Calculated properties

Calculations on PbTl3Br5 in P2_12_12_1, No. 19 with r²SCAN+rVV10 yield a mean Bader basin volume (Tl) of 30.1 Å³, a mean Bader basin volume (Pb) of 25.1 Å³ and a mean Bader basin volume (Br) of 35.0 Å³.
Calculations on CaTi(PO4)2 in C2/c with DFT-r2SCAN yield a mean Bader basin volume (Ca) of 12.5 Å³, a mean Bader basin volume (Ti) of 6.7 Å³, a mean Bader basin volume (P) of 2.8 Å³ and a mean Bader basin volume (O) of 15.1 Å³.